Calculated properties

Compound; Space group; Case; Method; Result; experiment
Bi2CsNaO12Ti4; Amm2, #38; -; DFT-HSE06; calculated E_g^dir 4.220 eV; -
Sr2MoCdO6; Fm-3m; on the lattice of Sr2UCdO6; DFT-HSE06; calculated E_g^dir 3.602 eV; -
BiLi3O4; I4/mmm, #139; -; evGW@r2SCAN; calculated E_g^dir 3.416 eV; -
LaLuO3; P3m1; +1.5% uniaxial strain along [11-20], other dimensions held; HSE06@PBE; calculated E_g^dir 6.167 eV; unstrained LaLuO3 (perovskite, Pnma): optical gap 5.6 eV
Cl (elemental chlorine); Cmce, #64; at 3 GPa; QSGW; calculated E_g^dir 6.526 eV; -
BiCs3CuRb2Sb; R3m, #160; at 4 GPa; DFT-HSE06; "calculated E_g^dir 1.969 eV; directionally averaged hole effective mass (harmonic mean) 0.948 mₑ"; -
GeH3Cl; Cmc21; -1% biaxial strain in the (001) plane; HSE06+D3; "calculated E_g^dir 6.263 eV; total energy per atom referenced to zero strain 0.026 meV/atom; direction-averaged in-plane stress σ_ip (positive for tension) -0.121 GPa"; -
Ag3KS2Se2Zr; Cmm2, #35; -; DFT-HSE06; "calculated E_g^dir 2.928 eV; directionally averaged hole effective mass (harmonic mean) 0.771 mₑ"; -